Computed values

We ran DFT (r2SCAN) on Ra2SrAl2As4 [C2/m] and found that its calculated energy gap is 0.6 eV. When Sc4ZrFe5 [P4/mmm] (at 4 GPa) is calculated with HSEsol (remark: doubtful), the calculated energy gap is 0.0 eV. We ran PBEsol+SOC on Pt2Ni [Cmcm] and found that its calculated energy gap is 0.0 eV. We ran DFT-PBEsol on RhNiCu3Al5 [P4mm] (+2% isotropic strain within the (100) plane) and found that its calculated energy gap is 0.0 eV. We ran hybrid DFT (HSE06) on In4Ga3P3As4 [R3m] (under 4.5 GPa pressure) and found that its calculated energy gap is 1.0 eV. When Nb5Pb [Cmmm] is calculated with optB88-vdW, the calculated energy gap is 0.0 eV. We ran SCAN+rVV10 on ZrGe4SiN8 [I-4] and found that its calculated energy gap is 2.2 eV. When Ni3InSnS2 [R-3m] (-0.75% isotropic strain within the (0001) plane) is calculated with hybrid DFT (HSE06), the calculated energy gap is 0.0 eV. We ran hybrid DFT (HSE06) on BiSbSeTe2 [C2] and found that its calculated energy gap is 0.3 eV. When Nb4WCr3N4 [Amm2] (uniaxial strain ∥ [100]: +1%, transverse dimensions constant) is calculated with hybrid DFT (HSE06), the calculated energy gap is 0.0 eV. When Ba3Au2Zn2P4 [P-3m1] (at 6 GPa) is calculated with DFT-PBEsol, the calculated energy gap is 0.0 eV. When HfOSe [P4/nmm] (-2.25% biaxial strain in the (110) plane, other dimensions held) is calculated with DD-r2SCANH, the calculated energy gap is 1.5 eV.